First-principles data

monoclinic MgSb₂S₄ (space group C2/m) was studied in r2SCAN+rVV10, where its nearest neighbours (Sb–S) equals 2.47 Å and its nearest neighbours (Mg–S) equals 2.58 Å.
Within r2SCAN+U and HSE06, hexagonal AgCuFe₂O₄ (space group P6̄m2) (remark: signs depend on the cell's orientation) is found to have a piezoelectric stress coefficient (e22) of 0.00 C/m².